Computed values

α-cristobalite SiO2(101) surface with 4.9 single silanol groups per nm², band of the bend of OH bonded to Si (mixed with the Si-O stretch of OH bonded to Si; motion of the slab's own bonds; the higher in wavenumber of 2 such; one mode per cell) at the reacting site before the step O-MoOCl3* + H → O-MoOCl2* + HCl (earlier: MoOCl4 binds at O-H and loses Cl as HCl), simulation cell of 1.6 nm² by rev-vdW-DF2 (remark: not checked against measurements) -> out-of-plane IR intensity per cell 31 km/mol